rocksalt zirconium(III) nitride by DFT-PBEsol → N(E) within ~0.2 eV of E_F 0.328 states/eV per atom, average v_F 10.30 10⁵ m/s
SrGa2Al2 intermetallic [C2/m, no. 12], (010) facet, 6.6 Å thick layer by DFT-PBEsol (remark: doubtful) → N(E) within ~0.2 eV of E_F 0.551 states/eV per atom
rutile vanadium(IV) oxide [P42/mnm, no. 136], (100) facet, 6.8 Å thick layer by DFT-r2SCAN → N(E) within ~0.2 eV of E_F 0.360 states/eV per atom, DOS spin polarization near E_F 100 %, largest single-site spin moment (m_max) 1.574 Bohr magnetons
ε-Ag3Sn [Pmmn, no. 59], (100) facet, 12.2 Å thick layer by DFT-PBE → N(E) within ~0.2 eV of E_F 0.281 states/eV per atom